| crystal | symmetry | system | method | calculated smallest direct gap [eV] |
|---|---|---|---|---|
| TiSi$_{2}$O$_{6}$ | C2 | ε$_{biax}$ = +1.5% in the (001) plane | r2SCAN+D3(BJ) | 4.863 |